Simulation summary

Within HSE06, LiTlSnP2 [P-4m2] (remark: doubtful: the step to a band edge, which was taken from another method's bands, may not hold here) is found to have a theoretical Eg of 0.00 eV.

Within PBE+D3(BJ), Sn3Se4Te2 [P-3m1] (-1% biaxial strain in the (0001) plane) is found to have a theoretical Eg of 0.00 eV.

Within SCAN, silver sulphide (Ag2S) [Cmcm] is found to have a theoretical Eg of 1.38 eV. Experimentally, Ag2S (monoclinic, P21/c) has a band gap of 1.0 eV.

ordered InSe0.5S0.5 [P-6m2] (at a pressure of 1.5 GPa) was studied in PBE0@PBE, where its theoretical Eg equals 1.80 eV.

Within r2SCAN+rVV10, InGa2PBi2 [I-4m2] is found to have a theoretical Eg of 0.00 eV.

Within PBE, ordered Ga0.5Al0.5Sb [P-4m2] (-3% biaxial strain in (001), no Poisson relaxation) is found to have a theoretical Eg of 0.43 eV.

Within PBEsol, Sr2TiSnO6 [I4/m] is found to have a theoretical Eg of 3.09 eV.

CsGeBrI2 [Pm] (at the lattice parameters of CsGeClI2) was studied in r2SCAN, where its theoretical Eg equals 0.47 eV.

GaBAsP [R3m] (+1.5% uniaxial deformation along [1-100], cell otherwise fixed) was studied in HSE06@PBE, where its theoretical Eg equals 1.35 eV.

Within r2SCAN, SnGe2O6 [C222] is found to have a theoretical Eg of 3.23 eV.

Within PBEsol, HfTi7Si7Ge [Pm] (+3% biaxial strain in the (001) plane) is found to have a theoretical Eg of 0.00 eV.

Within revTPSS, LiAgSn2 [P-3m1] is found to have a theoretical Eg of 0.00 eV.